Calculated properties

## In2 Li1 Pt1 (space group #225)
DFT-PBEsol results
average DOS within approximately ±0.2 eV of the Fermi level: 0.251 states/eV per atom
mean Fermi speed: 10.83 10⁵ m/s
polarization-averaged intraband plasma energy: 6.963 eV
(ρλ)_avg over directions: 11.86 10⁻¹⁶ Ω m²